formula & symmetry & measured & method & result \\
\hline
Pb3Si3N8 & Pm & - & PBE & density 6.789 g/cm³; mean distance to the nearest neighbour 1.865 Å; lattice constant a 8.217 Å; lattice constant b 3.195 Å; lattice constant c 8.642 Å; β of the conventional cell 118.1 ° \\
PbNbO$_3$ & #221 & - & PBE & density 8.483 g/cm³; mean distance to the nearest neighbour 2.211 Å; lattice constant a 4.084 Å; mean distance from the Nb site to its 6 nearest neighbours 2.042 Å \\
wurtzite GaN & - & density 6.095 g/cm³ (wurtzite, 300 K), a = 3.19, c = 5.19 Å (hexagonal) & PBEsol & density 6.112 g/cm³; mean distance to the nearest neighbour 1.946 Å; lattice constant a 3.183 Å; lattice constant c 5.186 Å; mean distance from the Ga site to its 4 nearest neighbours 1.948 Å \\
InGaAs$_2$ & #31 & - & r2SCAN & density 5.447 g/cm³; mean distance to the nearest neighbour 2.495 Å; lattice constant a 4.156 Å; lattice constant b 8.349 Å; lattice constant c 5.875 Å; mean distance from the As site to its 4 nearest neighbours 2.551 Å \\